DFT results

1. MgRh₂Zn₃Si₂ (space group #156): HSE06 hybrid DFT density of states within about 0.4 eV of the Fermi level 0.159 states/eV per atom
2. V₅Al (space group #12): HISS density of states within about 0.4 eV of the Fermi level 0.530 states/eV per atom
3. GeSiC (space group #1), antimony incorporated on the germanium sublattice (SbGe) (site 3 of 4), 1 in 8: GGA-PBEsol density of states within about 0.4 eV of the Fermi level 0.195 states/eV per atom
4. Fe₆BSi₂ (space group #157), neutral silicon vacancy (VSi), 27-atom cell: r2SCAN meta-GGA density of states within about 0.4 eV of the Fermi level 0.473 states/eV per atom, spin polarisation near the Fermi level -53.31 %, net spin moment of the cell 42.29 μB, largest spin moment on one atom 2.726 μB
5. MnIr₈ (space group #139): r2SCAN meta-GGA density of states within about 0.4 eV of the Fermi level 0.827 states/eV per atom, spin polarisation near the Fermi level 3.30 %, largest spin moment on one atom 3.373 μB
6. TaGe2 (space group P6222): r2SCAN+SOC density of states within about 0.4 eV of the Fermi level 0.298 states/eV per atom
7. gamma-trititanium pentaoxide (space group #15), silicon incorporated on the titanium sublattice (SiTi) (site 1 of 2), 1 in 12: MGGAC density of states within about 0.4 eV of the Fermi level 0.557 states/eV per atom
8. Mg₂Sc₆O (space group #225): HSE06 hybrid DFT density of states within about 0.4 eV of the Fermi level 0.722 states/eV per atom
9. Pt₂CuAl₂ (space group #127), neutral aluminum vacancy (VAl), 30-atom cell: r2SCAN meta-GGA density of states within about 0.4 eV of the Fermi level 0.245 states/eV per atom
10. Ga₂Al₆N₇P (space group #156): HSE06 hybrid DFT density of states within about 0.4 eV of the Fermi level 0.045 states/eV per atom
11. MgPt₇Ge₂Bi₂ (space group #69), antimony incorporated on the germanium sublattice (SbGe), 1 in 4: SG4 density of states within about 0.4 eV of the Fermi level 0.534 states/eV per atom
12. SrY₃Co (space group #166): GGA-PBEsol density of states within about 0.4 eV of the Fermi level 1.250 states/eV per atom
13. SrAg2GaGe (space group I4mm), Pb substituting for Ag, 1 in 10: HSE06 hybrid DFT density of states within about 0.4 eV of the Fermi level 0.308 states/eV per atom
14. Co₃Si (space group #194), beryllium incorporated on the silicon sublattice (BeSi), 1 in 6: r2SCAN meta-GGA (remark: doubtful: the cells may be in different spin or electronic states, so their differences needn't come from the stated change) density of states within about 0.4 eV of the Fermi level 0.906 states/eV per atom, net spin moment of the cell 24.32 μB
15. Rh₃Al (space group #127), cadmium incorporated on the aluminum sublattice (CdAl), 1 in 8: GGA-PBEsol density of states within about 0.4 eV of the Fermi level 0.914 states/eV per atom
16. MgScS₂ (space group #166), neutral sulfur self-interstitial (Sᵢ), 28-atom cell: GGA-PBEsol density of states within about 0.4 eV of the Fermi level 0.347 states/eV per atom
17. HfZrMoN₃ (space group #187), neutral molybdenum vacancy (VMo), 48-atom cell: vdW-DF-cx density of states within about 0.4 eV of the Fermi level 0.494 states/eV per atom
18. NbPd₅Ag₂ (space group #139), indium incorporated on the palladium sublattice (InPd) (next to 4 Ag, 2 Nb and 6 Pd), 1 in 20: HSEsol density of states within about 0.4 eV of the Fermi level 0.353 states/eV per atom
19. Y₂Nb₃C₄ (space group #12): r2SCAN+SOC density of states within about 0.4 eV of the Fermi level 0.317 states/eV per atom
20. Cu₅SbAs₂Se₈ (space group #1), middle pair: HISS density of states within about 0.4 eV of the Fermi level 0.305 states/eV per atom
21. YMn₂Pd₉ (space group #123), vanadium incorporated on the manganese sublattice, 1 in 4: r2SCAN+rVV10 (remark: not the ground state) density of states within about 0.4 eV of the Fermi level 0.774 states/eV per atom, spin polarisation near the Fermi level 2.96 %, net spin moment of the cell 15.66 μB, largest spin moment on one atom 4.314 μB
22. SrRh₂ (space group #194), silver incorporated on the rhodium sublattice (AgRh) (site 1 of 2), 4.17% Ag: GGA-PBEsol density of states within about 0.4 eV of the Fermi level 1.002 states/eV per atom
23. Ta₂CoAl₃ (space group #194): r2SCAN+rVV10 density of states within about 0.4 eV of the Fermi level 0.668 states/eV per atom
24. Nb₂Pt₃S₈Se₂ (space group #164): rMS-RPBEl density of states within about 0.4 eV of the Fermi level 0.336 states/eV per atom
25. Pt₃Pd₃Ge₂Si (space group #174), gallium incorporated on the silicon sublattice (GaSi), 25% Ga: AM05 density of states within about 0.4 eV of the Fermi level 0.260 states/eV per atom
26. BaLaPd₂As₂ (space group #164): GGA-PBEsol density of states within about 0.4 eV of the Fermi level 0.370 states/eV per atom
27. Ga3BN2As2 (space group Cm), neutral Ga vacancy (site 3 of 3), 32-atom cell: OFR2 density of states within about 0.4 eV of the Fermi level 0.125 states/eV per atom
28. HfRuFeGa (space group #216), neutral iron vacancy (VFe), 32-atom cell: GGA-PBEsol density of states within about 0.4 eV of the Fermi level 0.890 states/eV per atom, spin polarisation near the Fermi level -41.48 %, net spin moment of the cell 5.133 μB, largest spin moment on one atom 1.844 μB
29. Heusler Co₂MnGa (space group #225), magnesium incorporated on the cobalt sublattice (MgCo), 1 in 16: r2SCAN+rVV10 density of states within about 0.4 eV of the Fermi level 0.664 states/eV per atom, spin polarisation near the Fermi level 4.27 %, net spin moment of the cell 37.47 μB, largest spin moment on one atom 3.152 μB
30. Ca₃YAl₈ (space group #156), neutral calcium vacancy (VCa) (next to 12 Al, 3 Ca and 1 Y), 36-atom cell: HISS density of states within about 0.4 eV of the Fermi level 0.406 states/eV per atom
31. Hf₅TaC₆ (space group #12): HSEsol density of states within about 0.4 eV of the Fermi level 0.129 states/eV per atom
32. V₂Pd (space group #69): GGA-PBEsol density of states within about 0.4 eV of the Fermi level 1.560 states/eV per atom